DFT results

- elementary step *HCl → *Cl + *H on the Si-terminated (10-12) surface of NbSi2: optB88-vdW//rev-vdW-DF2 (remark: the same calculation in rev-vdW-DF2 missed its lab check; the saddle has no imaginary mode on a rigid slab; the saddle is mainly another motion than the bond's breaking) energy barrier for the surface reaction from the adsorbed initial state 0.08 eV, E_TS relative to the gas-phase reactant -0.19 eV
- dissociation of SiH3N(C(CH3)(NCH3))(CH3)* into SiH2N(C(CH3)(NCH3))(CH3)* and H* on Ru(10-15): rev-vdW-DF2 (remark: this method missed its lab check; it probably has a faster way to split) energy barrier for the surface reaction from the adsorbed initial state 0.03 eV, E_TS relative to the gas-phase reactant -4.67 eV
- reaction chd* → cyclo[CH2CHCHCHCHCH]* + H* on Mo/N-terminated β-Mo2N(001), chd: 1,3-cyclohexadiene: rev-vdW-DF2 (remark: this method missed its lab check) energy barrier for the surface reaction from the adsorbed initial state 0.61 eV, E_TS relative to the gas-phase reactant -2.12 eV
- reaction Ti(N(CH3)2)3* → Ti(N(CH3)2)2* + N(CH3)2* on Si-terminated C49-TiSi2(021) (axes a < c < b): rev-vdW-DF2 (remark: this method missed its lab check) energy barrier for the surface reaction from the adsorbed initial state 0.15 eV
- the reaction CH3F* → CH3* + F* on Mo(321): optB88-vdW//rev-vdW-DF2 (remark: the same calculation in rev-vdW-DF2 missed its lab check) energy barrier for the surface reaction from the adsorbed initial state 0.41 eV, E_TS relative to the gas-phase reactant -0.13 eV
- the reaction cyclo[C(CH2CH3)CH2CH2CHCH]* → EtCpH* + H* on Rh(211), EtCpH: 1-ethylcyclopentadiene: r2SCAN+rVV10//rev-vdW-DF2 (remark: the same calculation in rev-vdW-DF2 missed its lab check; the slab's lower magnetic state isn't used) energy barrier for the surface reaction from the adsorbed initial state 0.18 eV
- reaction Ir(acac)(CO)2* → Ir(acac)(CO)* + CO* on Ir(211), acac: acetylacetonate: optB88-vdW//rev-vdW-DF2 (remark: the same calculation in rev-vdW-DF2 missed its lab check) energy barrier for the surface reaction from the adsorbed initial state 0.01 eV, E_TS relative to the gas-phase reactant -4.24 eV
- TaCl* + CH3* formation from Ta(CH3)Cl* on the (10-11) plane of ε-TaN with a terminating N layer: RPBE//rev-vdW-DF2 energy barrier for the surface reaction from the adsorbed initial state 0.69 eV
- cyclo[CH2CH2CH2CH2CHCH](ads) → cyclo[CH2CH2CH2CHCHCH](ads) + H(ads) on the mixed Ru/Si-terminated (110) surface of CsCl-structured RuSi: optB88-vdW//rev-vdW-DF2 (remark: the same calculation in rev-vdW-DF2 missed its lab check) energy barrier for the surface reaction from the adsorbed initial state 0.94 eV, E_TS relative to the gas-phase reactant 0.02 eV
- the reaction Co(tmeda)Cl2* → CoCl2* + tmeda* on Si-terminated CoSi2(111), tmeda: tetramethylethylenediamine: optB88-vdW//rev-vdW-DF2 (remark: the same calculation in rev-vdW-DF2 missed its lab check; the barrier may be far too high, as the path may not begin at the reactant's lowest pose; only an estimate, as no saddle converged) energy barrier for the surface reaction from the adsorbed initial state 0.39 eV, E_TS relative to the gas-phase reactant -1.61 eV
- the reaction Al(CH3CH(CH2)CH3)I* → AlI* + CH3CH(CH2)CH3* on Al-terminated Al3Ta(110): r2SCAN+rVV10//rev-vdW-DF2 (remark: the same calculation in rev-vdW-DF2 missed its lab check; the top lies below the separated reactants or products) energy barrier for the surface reaction from the adsorbed initial state 0.72 eV
- surface decomposition of Al(C2H5)2Cl* to Al(C2H5)2* + Cl* on the Al termination of RuAl(100): r2SCAN+rVV10//rev-vdW-DF2 (remark: the same calculation in rev-vdW-DF2 missed its lab check; the saddle has no imaginary mode on a rigid slab; the top lies below the separated reactants or products) energy barrier for the surface reaction from the adsorbed initial state 0.65 eV, E_TS relative to the gas-phase reactant -1.47 eV